Calculated properties

an optimally tuned hybrid run on BeSc2S4O16 [P-4, no. 81] finished: computed electronic band gap = 9.24 eV
a fit to the RPA's screening (on r²SCAN's bands) run on AlLiSe2 [I-42d, no. 122] finished: inverse range of the dielectric screening = 1.17 Å⁻¹
r²SCAN run on VMnSi4 [P4/mmm] finished: density ρ = 5.03 g/cc, cohesive energy E_c = 4.74 eV atom⁻¹, total density of states (TDOS) at E_F = 0.37 per eV per atom
r²SCAN run on Bi2Zn2Ba [Pnma, no. 62] finished: computed electronic band gap = 0.00 eV
r²SCAN run on Ta4O5 [Cmmm, no. 65] finished: formation energy = -2.39 eV atom⁻¹
r²SCAN run on AuCsAs2 [R-3, no. 148] finished: volume = 35.1 Å3/atom
r²SCAN run on Heusler YPd2Pb [Fm-3m] finished: density ρ = 10.55 g/cc, cohesive energy E_c = 4.53 eV atom⁻¹, total density of states (TDOS) at E_F = 0.46 per eV per atom
r²SCAN run on Ta2IrK2O9 [P-3m1, no. 164] finished: volume = 12.9 Å3/atom
r²SCAN run on TiW4C5 [R3m] finished: shear modulus of elasticity = 271 GPa, Young's modulus = 654 GPa
GGA-PBE run on BaK2Cl4 [I-42d, no. 122] finished: computed electronic band gap = 5.18 eV
GGA-PBE run on 2H-SiC [P63mc] finished: density ρ = 3.17 g/cc, ΔE vs. competing phases = 4 meV atom⁻¹, cohesive energy E_c = 6.41 eV atom⁻¹; vs measured: density = 3.214 g/cm³ (2H, 293 K); SiC (phase not stated): cohesive energy = 1227 kJ/mol, or 6.359 eV per atom (0 K)
r²SCAN run on CuBiLi3O5 [P-1, no. 2] finished: density ρ = 6.17 g/cc, ΔE vs. competing phases = 50 meV atom⁻¹, cohesive energy E_c = 3.96 eV atom⁻¹
r²SCAN run on LaPt2B2C [I4/mmm] finished: shear modulus of elasticity = 79.4 GPa, Young's modulus = 210 GPa
r²SCAN run on TiOsSi [Ima2] finished: formation energy = -0.84 eV atom⁻¹
r²SCAN run on AlBeON [Pca21, no. 29] finished: density ρ = 3.18 g/cc, ΔE vs. competing phases = 105 meV atom⁻¹, cohesive energy E_c = 5.95 eV atom⁻¹
r²SCAN run on HgAgRb2F6 [I4/m, no. 87] finished: largest atomic magnetic moment = 0.54 μ_B, magnetization = 0.07 T, energy by which FM order is favored over the best competing order = 1 meV per magnetic atom